DFT results

rev-vdW-DF2 on r2SCAN+rVV10 geometries predicts that Zn adatom on freestanding N-doped divacancy graphene with 4 N atoms substituted at the vacancy edge (remark: the same calculation in r2SCAN+rVV10 missed its lab check) has an E_bind at the most favourable binding site, free-atom reference, positive when bound of 3.39 eV and an energy relative to an adatom on the pristine sheet at its deepest site of -3.26 eV. RPBE on rescaled r2SCAN geometries predicts that the complex of off-centre F_Al with one N interstitial in aluminum (Al) [#225] (108-site supercell, 2.72 Å apart, sharing no host neighbours, F beside 3 Al, N beside 3 Al) (remark: not checked against measurements; takes r2SCAN's k-mesh correction, which is too large for this functional; may include binding to the vacancy beside F; the interaction reaches far, so further shells and periodic images may matter) has a binding energy (positive for attraction) of -0.505 eV. rev-vdW-DF2 on r2SCAN+rVV10 geometries gives single Li atom on free-standing ML 1H-WSe2 with a pair of nearest-neighbour vacant Se columns (remark: the same calculation in r2SCAN+rVV10 missed its lab check) an E_bind at the most favourable binding site, free-atom reference, positive when bound of 2.12 eV, an energy at the penetration transition state, referenced to the free atom of -0.89 eV, an energy relative to an adatom on the pristine sheet at its deepest site of -1.09 eV and an energy of the penetration transition state referenced to the adatom on the pristine sheet of 0.14 eV. PBEsol on rescaled r2SCAN geometries predicts that interstitial N paired with Zr substituting for Cu in copper (Cu) [#225] (108-site supercell, 1.99 Å apart, sharing 4 host neighbours, N beside 5 Cu) (remark: not checked against measurements) has a binding energy (positive for attraction) of 1.080 eV. rev-vdW-DF2 on r2SCAN+rVV10 geometries predicts that single V atom on Se-deficient freestanding monolayer 1H-WSe2, one Se atom removed from the top surface (remark: the same calculation in r2SCAN+rVV10 missed its lab check) has an E_bind at the most favourable binding site, free-atom reference, positive when bound of 4.16 eV, an energy at the penetration transition state, referenced to the free atom of -1.51 eV, an energy relative to an adatom on the pristine sheet at its deepest site of -2.40 eV and an energy of the penetration transition state referenced to the adatom on the pristine sheet of 0.26 eV. HSE06+rVV10 on r2SCAN+rVV10 geometries predicts that one nickel atom on an unsupported 1H-WS2 monolayer with two neighbouring sulfur vacancies on the upper side (remark: the same calculation in r2SCAN+rVV10 missed its lab check) has an E_bind at the most favourable binding site, free-atom reference, positive when bound of 3.52 eV, an energy at the penetration transition state, referenced to the free atom of 0.66 eV, an energy relative to an adatom on the pristine sheet at its deepest site of -1.44 eV and an energy of the penetration transition state referenced to the adatom on the pristine sheet of 2.74 eV. RPBE on r2SCAN+rVV10 geometries gives one Ga atom on free-standing graphene with a divacancy whose 4 rim atoms are each terminated by one H (remark: the same calculation in r2SCAN+rVV10 missed its lab check) an E_bind at the most favourable binding site, free-atom reference, positive when bound of 0.55 eV, an energy at the penetration transition state, referenced to the free atom of 1.25 eV, an energy relative to an adatom on the pristine sheet at its deepest site of -0.07 eV and an energy of the penetration transition state referenced to the adatom on the pristine sheet of 1.73 eV. HSE06+rVV10 on r2SCAN+rVV10 geometries gives single Cr atom on freestanding 1T-ZrS2 monolayer with one S vacancy in the top S layer (remark: the same calculation in r2SCAN+rVV10 missed its lab check) an E_bind at the most favourable binding site, free-atom reference, positive when bound of 2.55 eV, an energy at the penetration transition state, referenced to the free atom of 0.30 eV, an energy relative to an adatom on the pristine sheet at its deepest site of -0.05 eV and an energy of the penetration transition state referenced to the adatom on the pristine sheet of 2.79 eV. rev-vdW-DF2 on r2SCAN+rVV10 geometries predicts that Al adatom on free-standing single-layer hexagonal BN with a four-atom vacancy (one N plus its three nearest neighbours) whose 6 rim atoms are singly H-terminated (remark: the same calculation in r2SCAN+rVV10 missed its lab check) has an E_bind at the most favourable binding site, free-atom reference, positive when bound of 0.47 eV, an energy at the penetration transition state, referenced to the free atom of 0.58 eV, an energy relative to an adatom on the pristine sheet at its deepest site of -0.15 eV and an energy of the penetration transition state referenced to the adatom on the pristine sheet of 0.90 eV. RPBE on r2SCAN+rVV10 geometries gives one Sb atom on free-standing pristine monolayer 1T-ZrS2 (remark: the same calculation in r2SCAN+rVV10 missed its lab check; may not be converged) an E_bind at the most favourable binding site, free-atom reference, positive when bound of 0.23 eV and an energy at the penetration transition state, referenced to the free atom of 2.31 eV. r2SCAN+rVV10 gives one nickel atom on an unsupported, defect-free monolayer of 1H-MoS2 (remark: this method missed its lab check) an E_bind at the most favourable binding site, free-atom reference, positive when bound of 3.27 eV, an energy at the penetration transition state, referenced to the free atom of 0.28 eV, an energy relative to bulk Ni at its deepest site of 1.57 eV and an E_f of the penetration transition state (μ_Ni = bulk Ni) of 5.12 eV. RPBE on r2SCAN+rVV10 geometries gives single Al atom on freestanding 1T-PtSe2 monolayer with one Se vacancy in the top Se layer (remark: the same calculation in r2SCAN+rVV10 missed its lab check; may not be converged) an E_bind at the most favourable binding site, free-atom reference, positive when bound of 3.66 eV, an energy at the penetration transition state, referenced to the free atom of -1.47 eV, an energy relative to an adatom on the pristine sheet at its deepest site of -2.21 eV and an energy of the penetration transition state referenced to the adatom on the pristine sheet of -0.03 eV. RPBE on r2SCAN+rVV10 geometries predicts that one Sb atom on suspended single-layer 1T-HfSe2 with a closest-spaced pair of V_Se, one per face (remark: the same calculation in r2SCAN+rVV10 missed its lab check; may not be converged; the empty opening is metastable) has an E_bind at the most favourable binding site, free-atom reference, positive when bound of 3.39 eV, an energy at the penetration transition state, referenced to the free atom of -1.90 eV, an energy relative to an adatom on the pristine sheet at its deepest site of -3.35 eV and an energy of the penetration transition state referenced to the adatom on the pristine sheet of -1.87 eV. HSE06+rVV10 on r2SCAN+rVV10 geometries predicts that free-standing defect-free H-phase MoS2 monolayer with one Mo adatom, at 2% biaxial tensile strain (remark: the same calculation in r2SCAN+rVV10 missed its lab check) has an E_bind at the most favourable binding site, free-atom reference, positive when bound of 2.47 eV and an energy at the penetration transition state, referenced to the free atom of -0.67 eV. rev-vdW-DF2 on r2SCAN+rVV10 geometries gives one Mg atom on free-standing graphene with a divacancy whose 4 rim atoms are replaced by N (remark: the same calculation in r2SCAN+rVV10 missed its lab check) an E_bind at the most favourable binding site, free-atom reference, positive when bound of 5.45 eV and an energy relative to an adatom on the pristine sheet at its deepest site of -5.30 eV. r2SCAN+rVV10 predicts that single Sc atom on free-standing pristine h-BN monolayer (remark: this method missed its lab check) has an E_bind at the most favourable binding site, free-atom reference, positive when bound of 0.65 eV, an energy at the penetration transition state, referenced to the free atom of 4.57 eV, an energy relative to bulk Sc at its deepest site of 3.55 eV and an E_f of the penetration transition state (μ_Sc = bulk Sc) of 8.77 eV. r2SCAN+rVV10 gives one Cr atom on unsupported monolayer 1H-MoS2 with a 21.8° tilt boundary of pentagon-heptagon pairs, S-S bonded (remark: this method missed its lab check) an E_bind at the most favourable binding site, free-atom reference, positive when bound of 4.65 eV, an energy at the penetration transition state, referenced to the free atom of -3.23 eV, an energy relative to bulk Cr at its deepest site of -0.90 eV, an E_f of the penetration transition state (μ_Cr = bulk Cr) of 0.52 eV, an energy relative to an adatom on the pristine sheet at its deepest site of -3.28 eV and an energy of the penetration transition state referenced to the adatom on the pristine sheet of -1.85 eV. r2SCAN+rVV10 predicts that Ni adatom on a free-standing GaS monolayer containing a single top-layer S vacancy (remark: this method missed its lab check) has an E_bind at the most favourable binding site, free-atom reference, positive when bound of 5.39 eV, an energy at the penetration transition state, referenced to the free atom of -2.46 eV, an energy relative to bulk Ni at its deepest site of -0.55 eV and an E_f of the penetration transition state (μ_Ni = bulk Ni) of 2.39 eV. RPBE on r2SCAN+rVV10 geometries predicts that single Ni atom on unsupported single-vacancy (SV) graphene, one C removed and the 3 vacancy-edge atoms exchanged for N (remark: the same calculation in r2SCAN+rVV10 missed its lab check) has an E_bind at the most favourable binding site, free-atom reference, positive when bound of 3.69 eV, an energy at the penetration transition state, referenced to the free atom of -2.50 eV, an energy relative to an adatom on the pristine sheet at its deepest site of -2.93 eV and an energy of the penetration transition state referenced to the adatom on the pristine sheet of -1.74 eV. HSE06+rVV10 on r2SCAN+rVV10 geometries gives one Sr atom adsorbed on free-standing monolayer graphene with a pentagon-heptagon grain boundary of tilt angle 21.8° (remark: the same calculation in r2SCAN+rVV10 missed its lab check) an E_bind at the most favourable binding site, free-atom reference, positive when bound of 1.91 eV, an energy at the penetration transition state, referenced to the free atom of 10.49 eV, an energy relative to an adatom on the pristine sheet at its deepest site of -0.90 eV and an energy of the penetration transition state referenced to the adatom on the pristine sheet of 11.50 eV. r2SCAN+rVV10 gives Zn (single atom) / free-standing pristine 1L 1T-SnS2 (remark: this method missed its lab check) an E_bind at the most favourable binding site, free-atom reference, positive when bound of 1.18 eV and an energy relative to bulk Zn at its deepest site of 0.51 eV. RPBE on r2SCAN+rVV10 geometries gives one Y atom on free-standing monolayer 1H-WS2 with one S vacancy in the upper face (remark: the same calculation in r2SCAN+rVV10 missed its lab check) an E_bind at the most favourable binding site, free-atom reference, positive when bound of 4.37 eV, an energy at the penetration transition state, referenced to the free atom of 3.85 eV, an energy relative to an adatom on the pristine sheet at its deepest site of -3.14 eV and an energy of the penetration transition state referenced to the adatom on the pristine sheet of 5.09 eV. rev-vdW-DF2 on r2SCAN+rVV10 geometries gives one Sn atom on freestanding graphene containing a 55-77 Stone-Wales defect (remark: the same calculation in r2SCAN+rVV10 missed its lab check) an E_bind at the most favourable binding site, free-atom reference, positive when bound of 1.37 eV, an energy at the penetration transition state, referenced to the free atom of 5.13 eV, an energy relative to an adatom on the pristine sheet at its deepest site of -0.90 eV and an energy of the penetration transition state referenced to the adatom on the pristine sheet of 5.60 eV. r2SCAN+rVV10 gives one C atom on free-standing monolayer h-BN with a divacancy (remark: barely checked against measurements) an atomic binding energy at the strongest binding site (free-atom reference, exothermic positive) of 9.32 eV.